DFT results

Compound	Space group	Case	Method	Remark	Lowest phonon resonance frequency (sharp or broad resonance) in the scattering phase shifts [THz]
zincblende BP	-	Sn substituting for P, in the q = -1 charge state	r2SCAN + T-matrix	not checked against measurements	4.5
alpha-Al2O3	R-3c	Sr on Al's site, charge -1, Sr relaxed off the site	r2SCAN + T-matrix	not checked against measurements; the defect's scattering is probably a little low; a charged defect's resonance can depend on the cell's size	3.8
beta-Si3N4	P63/m	As on Si's site, charge -1, As relaxed off the site, like an interstitial beside a vacancy	PBEsol (partly with r2SCAN force constants) + T-matrix	not checked against measurements; the defect's scattering is probably a little low; a charged defect's resonance can depend on the cell's size; this method makes the pure crystal's conductivity far too high	4.0
4H-SiC	P6₃mc	Ta substituting for Si, polytype 4H, cubic (k) Si lattice site, charge state q = +1	HSE06 (partly with r2SCAN force constants) + T-matrix	not checked against measurements; the defect's scattering is probably a little low; a charged defect's resonance can depend on the cell's size; from a small supercell, whose images affect the defect strongly	3.5
zinc-blende GaAs	F-43m	interstitial Au, charge +1	PBEsol (partly with r2SCAN force constants) + T-matrix	not checked against measurements; the defect's scattering is probably a little low; a charged defect's resonance can depend on the cell's size; rough, as an atom is too loosely held to be harmonic	0.86
ZnInGaO₄	R3m	As substituting for Zn, ordered cell, defect charge +3	HSE06 (partly with r2SCAN force constants) + T-matrix	not checked against measurements; the defect's scattering is probably a little low; a charged defect's resonance can depend on the cell's size; the real, disordered material conducts heat much less well	2.3
corundum-type Ga₂O₃	-	Al substituting for Ga, charge-neutral	HSE06 (partly with r2SCAN force constants) + T-matrix	not checked against measurements	8.7
Si	-	Si vacancy, in the q = +2 charge state	PBEsol (partly with r2SCAN force constants) + T-matrix	not checked against measurements; the change in the bonds probably reaches beyond the atoms calculated; from a small supercell, whose images affect the defect strongly; a lower structure may have been missed; this charge state may not be the stable one; rough, as an atom is too loosely held to be harmonic; sensitive to a small gap between the defect's levels	1.9